According to DFT-PBEsol, IrCoSi2 in P21 (+3.6% biaxial strain in the (001) plane, other dimensions held) has a mean distance to the closest neighbouring atom of 2.397 Å, a minimum first-shell coordination distance d_min of Co of 2.340 Å and a d_max from Co to its first coordination shell of 2.982 Å.